hexagonal WBa$_{3}$N$_{3}$ (P6$_{3}$/m, no. 176) / r2SCAN+rVV10 / onset of interband transitions 0.53 eV / solar-weighted absorptance of an optically thick sample 77 % / luminous transmittance of a 10 nm thick film 71 % / hyperbolic bandwidth 0.29 eV / mean interband ε″ (800–2500 nm) 4.2
monoclinic CdNa$_{6}$Ge$_{2}$ (C2/m, no. 12) / r2SCAN meta-GGA / onset of interband transitions 0.44 eV / negative of the ratio of the real to the imaginary part of the permittivity at 633 nm 0.02 / solar-weighted absorptance of an optically thick sample 52 % / luminous transmittance of a 10 nm thick film 31 % / hyperbolic bandwidth 0.00 eV / mean interband ε″ (800–2500 nm) 13
cubic InAgScLi (F-43m, no. 216) / r2SCAN meta-GGA / onset of interband transitions 0.53 eV / solar-weighted absorptance of an optically thick sample 51 % / luminous transmittance of a 10 nm thick film 26 % / mean interband ε″ (800–2500 nm) 18
Ba2InPbP (P21/m) / r2SCAN+rVV10 / onset of interband transitions 0.53 eV / solar-weighted absorptance of an optically thick sample 59 % / luminous transmittance of a 10 nm thick film 38 % / hyperbolic bandwidth 0.00 eV / mean interband ε″ (800–2500 nm) 12
orthorhombic RuTiO$_{4}$ (Cmmm, no. 65) / r2SCAN meta-GGA / onset of interband transitions 0.41 eV / solar-weighted absorptance of an optically thick sample 68 % / luminous transmittance of a 10 nm thick film 69 % / hyperbolic bandwidth 0.00 eV / mean interband ε″ (800–2500 nm) 4.3
orthorhombic Nb$_{2}$TaCaO$_{8}$ (Cmmm, no. 65) / r2SCAN meta-GGA / onset of interband transitions 0.47 eV / solar-weighted absorptance of an optically thick sample 80 % / luminous transmittance of a 10 nm thick film 93 % / hyperbolic bandwidth 0.00 eV / mean interband ε″ (800–2500 nm) 4.4
trigonal CuCoHf$_{2}$Ge$_{2}$ (P3m1, no. 156) / r2SCAN meta-GGA / onset of interband transitions 0.57 eV / solar-weighted absorptance of an optically thick sample 49 % / luminous transmittance of a 10 nm thick film 19 % / hyperbolic bandwidth 0.00 eV / mean interband ε″ (800–2500 nm) 18
cubic AlIrCoNb (F-43m, no. 216) / r2SCAN meta-GGA / onset of interband transitions 0.83 eV / solar-weighted absorptance of an optically thick sample 48 % / luminous transmittance of a 10 nm thick film 18 % / mean interband ε″ (800–2500 nm) 7.2
tetragonal Cr$_{2}$Ba$_{2}$OSe$_{2}$F$_{2}$ (I4/mmm, no. 139) / r2SCAN meta-GGA / onset of interband transitions 1.85 eV / solar-weighted absorptance of an optically thick sample 80 % / luminous transmittance of a 10 nm thick film 73 % / hyperbolic bandwidth 0.00 eV / mean interband ε″ (800–2500 nm) 0.07
BaPt2As2 (C2/m) / r2SCAN meta-GGA / onset of interband transitions 0.35 eV / solar-weighted absorptance of an optically thick sample 56 % / luminous transmittance of a 10 nm thick film 29 % / hyperbolic bandwidth 0.00 eV / mean interband ε″ (800–2500 nm) 13
tetragonal AgSrAs (I4$_{1}$md, no. 109) / r2SCAN+rVV10 / onset of interband transitions 0.46 eV / solar-weighted absorptance of an optically thick sample 61 % / luminous transmittance of a 10 nm thick film 26 % / hyperbolic bandwidth 0.00 eV / mean interband ε″ (800–2500 nm) 2.7
hexagonal CuYCaAs$_{2}$ (P6$_{3}$mc, no. 186) / r2SCAN meta-GGA / onset of interband transitions 1.28 eV / solar-weighted absorptance of an optically thick sample 58 % / luminous transmittance of a 10 nm thick film 21 % / hyperbolic bandwidth 0.00 eV / mean interband ε″ (800–2500 nm) 0.63
hexagonal Zn$_{2}$CuCa$_{2}$Sb$_{3}$ (P6$_{3}$/mmc, no. 194) / r2SCAN+rVV10 / onset of interband transitions 1.44 eV / solar-weighted absorptance of an optically thick sample 57 % / luminous transmittance of a 10 nm thick film 19 % / hyperbolic bandwidth 0.00 eV / mean interband ε″ (800–2500 nm) 0.44
rhombohedral SnInSbSe (R3m, no. 160) / r2SCAN+rVV10 / onset of interband transitions 0.68 eV / solar-weighted absorptance of an optically thick sample 56 % / luminous transmittance of a 10 nm thick film 20 % / hyperbolic bandwidth 0.00 eV / mean interband ε″ (800–2500 nm) 3.5
monoclinic RhAuSe$_{4}$ (P2/m, no. 10) / r2SCAN meta-GGA / onset of interband transitions 0.74 eV / solar-weighted absorptance of an optically thick sample 53 % / luminous transmittance of a 10 nm thick film 23 % / hyperbolic bandwidth 0.00 eV / mean interband ε″ (800–2500 nm) 7.2
trigonal GeP (P-3m1, no. 164) / r2SCAN+rVV10 / onset of interband transitions 1.73 eV / solar-weighted absorptance of an optically thick sample 65 % / luminous transmittance of a 10 nm thick film 45 % / hyperbolic bandwidth 0.00 eV / mean interband ε″ (800–2500 nm) 0.12
monoclinic Ag$_{4}$SF$_{2}$ (P2$_{1}$/m, no. 11) / r2SCAN meta-GGA / onset of interband transitions 0.51 eV / solar-weighted absorptance of an optically thick sample 75 % / luminous transmittance of a 10 nm thick film 66 % / hyperbolic bandwidth 0.00 eV / mean interband ε″ (800–2500 nm) 2.2
cubic GaRhCoV (F-43m, no. 216) / r2SCAN meta-GGA / onset of interband transitions 0.44 eV / solar-weighted absorptance of an optically thick sample 44 % / luminous transmittance of a 10 nm thick film 10 % / mean interband ε″ (800–2500 nm) 28